Crystal & Case & Method & Remark & Atoms-in-molecules (AIM) charge on Al in the ground state [e] & Bader charge of Al with the core hole (hole charge included) [e] & ΔN_Bader of the adsorbate (core-hole state minus ground state, overestimates charge transfer) \\
\hline
pristine AlN(10-10) & Al atom (in C2H6Al; bonded to 2 C, and to 2 N of the surface) of reacted AlMe3 (split into C2H6Al (on Al and N) and CH3 (on Al)), 1.08 nm⁻² coverage & r2SCAN on r2SCAN+rVV10 geometries & other products may be lower & 2.33 & 2.38 & 0.42 \\